Computed values

At the PET-OMAD-S (machine-learned potential) level, In4SbSe3 [I4/mmm, tetragonal] shows a Voigt–Reuss–Hill shear modulus of 24.49 GPa, an isotropic Young's modulus in the Voigt–Reuss–Hill (VRH) scheme of 64.20 GPa, a C11 of 104.0 GPa, a C12 of 29.95 GPa, a C13 of 32.19 GPa and a C33 of 113.4 GPa. According to MACE-MPA-0 (machine-learned potential), LuFeGe2 [Cmcm, orthorhombic] (biaxially strained by -3% in the (001) plane) has an E_strained − E_unstrained of 4.175 meV per atom and a mean in-plane stress (negative in compression) of -0.825 GPa. According to hybrid DFT (HSE06), BaF2 (barium fluoride) [P4/nmm, tetragonal] (under uniaxial strain of -1% in the [110] direction) has a unit-cell edge length a of 4.038 Å, a lattice parameter c of 6.749 Å, a theoretical density of 5.292 g/cm^3, a nearest-neighbor distance averaged over all atoms of 2.608 Å, a shortest Ba–neighbor distance in the first coordination shell of 2.595 Å and a longest center-to-vertex distance in the Ba coordination polyhedron of 3.000 Å. When unstrained BaF2 (fluorite, Fm-3m) is measured, the density is 4.886 g/cm³ (298 K, X-ray density). According to mBEEF, BiP (bismuth phosphide) [C2/m, monoclinic] (under 0.5 GPa) has a DOS within ~0.2 eV of E_F of 0.217 states/eV per atom.